Simulation summary

## Rb2ZnCl2Br2 in I4/mmm
DFT (LDA) results
computed bandgap: 2.54 eV

## GaBNP in P3m1, P = 4 GPa
hybrid DFT (HSE06) results
computed bandgap: 1.54 eV

## PtNiTe4 in P2/m
HSE06+D3(BJ) results
computed bandgap: 0.00 eV

## nickel orthosilicate in Fd-3m, biaxially strained by +1.5% in the (111) plane
LDA+U results
computed bandgap: 2.81 eV

## intermetallic Au2SnCuIn2 in C2
AM05 results
computed bandgap: 0.00 eV

## intermetallic TaNi6Sn in P4/mmm, lattice fixed to that of TaPt6Sn
hybrid DFT (HSE06) results
computed bandgap: 0.00 eV

## HgZn3Se3Te in P3m1
hybrid DFT (HSE06) results
computed bandgap: 0.22 eV

## indium gallium arsenide InGa4As5 in I-4, lattice fixed to that of InGa4P5
HISS+SOC results
computed bandgap: 2.00 eV
experiment: Ga0.8In0.2As (alloy, F-43m): band gap 1.13 eV (film, 300 K, direct, epitaxial single crystal on (100) GaAs, n = 1e17 to 1e18 cm-3, electroreflectance)

## CoRh2Ni3Zn6 in Immm
DFT (LDA) results
computed bandgap: 0.00 eV

## La2CuZnSi2 in Amm2
hybrid DFT (HSE06) results
computed bandgap: 0.00 eV

## Sc2YAl2N5 in R3m, -1.5% biaxial strain in the (0001) plane
hybrid DFT (HSE06) results
computed bandgap: 1.13 eV

## tin lead germanide SnPbGe2 in P3m1
AM05 results
computed bandgap: 0.00 eV

## MgB2GeN4 in I-42m, P = 4 GPa
GLLB-SC results
computed bandgap: 5.49 eV

## beryllium mercury telluride BeHg2Te3 in Cmc21
PBEsol+D3 results
computed bandgap: 0.36 eV

## CsLuTeSe in R3m
hybrid DFT (HSE06) results
computed bandgap: 2.10 eV

## intermetallic BaAuIn3 in I4mm
hybrid DFT (HSE06) results
computed bandgap: 0.00 eV